formula & space group & system & functional & remark & result \\
\hline
MoN & Pm-3m & - & MS2 & - & electronic DOS in a window of about ±0.2 eV centered on the Fermi energy 0.376 states/eV per atom; E − E(P63/mmc) 76.02 meV/atom \\
monoclinic Au$_{3}$PTe$_{2}$S$_{2}$ & Pc & - & r2SCAN & doubtful: it includes the strain energy of another functional's geometry & E$_{form}$ -0.04 eV atom⁻¹ \\
orthorhombic MgNi$_{2}$O$_{4}$ & Cmcm & in the unit cell of MgTi$_{2}$O$_{4}$ & r2SCAN & - & computed band gap E$_{g}$ 0.00 eV \\
rhombohedral SnSe$_{2}$ (tin diselenide) & R3m & at 0.5 GPa & LDA & - & electronic DOS in a window of about ±0.2 eV centered on the Fermi energy 0.351 states/eV per atom; avg. Fermi velocity v$_{F}$ 5.616 10⁵ m/s \\
monoclinic Rb$_{2}$Ga$_{2}$As$_{2}$O & C2/m & - & PBEsol & without LO-TO splitting & maximum zone-center phonon frequency (no LO-TO splitting) 614 cm-1 \\
rhombohedral NaLiCa$_{2}$Br$_{6}$ & R3 & - & HSEsol & - & computed band gap E$_{g}$ 5.67 eV \\
hexagonal Fe$_{6}$GaGe & P$\bar{6}$m2 & - & PBEsol & - & total magnetic moment per atom 1.56 μB per atom \\
hexagonal CeSeF & P6$_{3}$/mmc & - & SevenNet-l3i5 (machine-learned potential) & - & E$_{form}$ -2.82 eV atom⁻¹ \\
monoclinic MgCd$_{3}$Hf$_{4}$N$_{8}$ & C2 & - & revTPSS & - & reciprocal of the direction-averaged inverse hole effective mass 1.445 m0 \\
monoclinic ZrPt$_{2}$Se$_{6}$ & C2/m & - & r2SCAN+D3(BJ) & - & reciprocal of the direction-averaged inverse hole effective mass 0.615 m0 \\
Ag2InBi3 & Amm2 & +1.5% biaxial strain in the (001) plane & r2SCAN & - & longest Bi bond length in the first coordination shell 3.589 Å \\
tetragonal IrRhSn$_{4}$ & P4/mmm & - & LDA & doubtful: it includes the strain energy of another functional's geometry & E$_{form}$ -0.36 eV atom⁻¹ \\
tetragonal ordered In$_{0.5}$Al$_{0.5}$Ag$_{3}$ & P4/mmm & - & PBEsol & without LO-TO splitting & maximum zone-center phonon frequency (no LO-TO splitting) 214 cm-1 \\
half-Heusler YNiBi & F-43m & - & r2SCAN & - & computed minimum direct energy gap 0.870 eV \\
tetragonal ordered Sr$_{0.5}$Ca$_{0.5}$Te$_{2}$ & P4/nbm & -0.8% uniaxial strain parallel to [110] & HSE06 & - & computed minimum direct energy gap 1.639 eV; energy relative to the unstrained structure 0.815 meV/atom; uniaxial stress σ (positive in tension) -0.779 GPa \\
rhombohedral MgBeMn$_{2}$Te$_{4}$ & R3m & - & HSE12s & not the ground state & volume per atom 30.7 Å^3/atom \\